crystal & space group & method & remark & result \\
\hline
TlBaVO4 & Pnma & r2SCAN+rVV10 & - & volumetric mass density 6.35 g cm⁻³; energy relative to competing phases -4 meV atom⁻¹; cohesive energy (E$_{coh}$) 5.62 eV per atom \\
manganese aluminum oxide spinel(100) slab & Fd$\bar{3}$m & r2SCAN+U & may be polar & surface energy γ 1.95 J m-2 \\